r2SCAN+rVV10 predicts that Bi2Sc2S3Te3 (Cm) (remark: doubtful: it includes the strain energy of another functional's geometry) has an E_f of -1.0 eV atom⁻¹.